DFT results

Q: What does r2SCAN give for InSb (Pmna, orthorhombic) (uniaxial strain ε = +3% along [001]) (remark: doubtful)?
A: The elastic strain energy is 6.489 meV per atom.

Q: What does r2SCAN give for NbAs2 (C2/m) (-3% biaxial strain in the (100) plane)?
A: The elastic strain energy is 29.70 meV per atom and the mean biaxial stress (tension positive) is -8.778 GPa.

Task: estimate the PET-OMat-S (machine-learned potential) result for In7PAs4Sb2 (R3m) (+4.5% biaxial strain in the (10-10) plane, other dimensions held).
Answer: elastic strain energy 37.35 meV per atom and mean biaxial stress (tension positive) 3.846 GPa

Task: estimate the PET-OMAD-S (machine-learned potential) result for VTiGe2 (Pmm2, orthorhombic) (biaxially strained by -3% in the (100) plane).
Answer: elastic strain energy 7.327 meV per atom and mean biaxial stress (tension positive) 0.447 GPa

Q: What does PET-OMat-S (machine-learned potential) give for VTi2HfO8 (C222, orthorhombic) (under biaxial strain of +1.6% in the (100) plane, other dimensions fixed)?
A: The elastic strain energy is 7.165 meV per atom and the mean biaxial stress (tension positive) is 5.649 GPa.

Task: estimate the PET-OMAD-S (machine-learned potential) result for Al5Cu4Rh (C2/m, monoclinic) (under biaxial strain of +4.5% in the (010) plane, other dimensions fixed).
Answer: elastic strain energy 44.46 meV per atom and mean biaxial stress (tension positive) 10.25 GPa

Task: estimate the r2SCAN result for TaNbCo3Al3 (P4mm) (+2% biaxial strain in the (001) plane, other dimensions held).
Answer: elastic strain energy 12.27 meV per atom and mean biaxial stress (tension positive) 7.013 GPa

Q: What does SevenNet-0 (machine-learned potential) give for Ga4AlBAs6 (P3m1) (+2% biaxial strain in the (11-20) plane, other dimensions held)?
A: The elastic strain energy is 7.890 meV per atom and the mean biaxial stress (tension positive) is 2.819 GPa.

Q: What does optB88-vdW give for Cu2BaO2 (I41/amd, tetragonal) (under uniaxial strain of +3% in the [001] direction, other dimensions fixed)?
A: The elastic strain energy is 7.183 meV per atom and the uniaxial tensile stress (negative in compression) is 4.318 GPa.

Task: estimate the r²SCAN+rVV10+SOC result for TiAu4 (I4/m) (+2% biaxial strain in the (001) plane).
Answer: elastic strain energy 3.949 meV per atom and mean biaxial stress (tension positive) 1.863 GPa

Task: estimate the PET-OMAD-S (machine-learned potential) result for Ag2SrSeTe (P3m1, trigonal) (biaxially strained by +1.5% in the (10-10) plane).
Answer: elastic strain energy 2.545 meV per atom and mean biaxial stress (tension positive) 1.047 GPa

Task: estimate the PBEsol result for GaCo4 (I4/m, tetragonal) (under biaxial strain of -3.6% in the (001) plane, other dimensions fixed).
Answer: elastic strain energy 46.14 meV per atom and mean biaxial stress (tension positive) -20.48 GPa